Simulation summary

compound, space group, system, functional, isotropic Eliashberg Tc [K], experimental value
LaRhGa₄Ge₂, #166, spin-orbit: if heavy, isotropic Eliashberg theory in r²SCAN, 0.8, -
Zr₂ZnIn₃, #65, -, isotropic Eliashberg theory in PBEsol, 0.0, -
Sc₈InS₄, #87, -, isotropic Eliashberg theory in r²SCAN, 0.0, -
CaNbN₂, #166, -, isotropic Eliashberg theory in PBEsol, 19.3, -
Zr6ON5, C2/m, -, isotropic Eliashberg theory in r²SCAN, 19.2, -
Y₂Ge, #63, spin-orbit: if heavy, isotropic Eliashberg theory in r²SCAN, 0.0, -
Ni₇Ge₃, #12, -, isotropic Eliashberg theory in r²SCAN, 0.0, -
MoPt₂, #71, -, isotropic Eliashberg theory in PBEsol, 0.8, -
ScMgMo, #129, -, isotropic Eliashberg theory in r²SCAN, 0.0, -
Sc₄As₃Se, #65, -, isotropic Eliashberg theory in r²SCAN, 0.0, -
cubic vanadium monocarbide, -, -, isotropic Eliashberg theory in PBEsol, 14.4, "superconducting temperature 3.2 K (NaCl type, after C+ ion implantation)"
MgAg₂In₃, #115, spin-orbit: if heavy, isotropic Eliashberg theory in r²SCAN, 0.2, -
V₃C₂, #166, spin-orbit: if heavy, isotropic Eliashberg theory in r²SCAN, 0.0, -
Pr2Pt4Al3, Cmce, -, isotropic Eliashberg theory in r²SCAN, 1.4, -
Sc₄RuAl₃, #229, spin-orbit: if heavy, isotropic Eliashberg theory in r²SCAN, 10.9, -
ZrTi3N4, Pm-3m, -, isotropic Eliashberg theory in PBEsol, 11.1, -